Simulation summary

Within DD-r²SCANH, V2Si2O9 in P3m1 is found to have a lowest direct band-to-band transition energy minus band gap in DD-r2SCANH of 0.02 eV.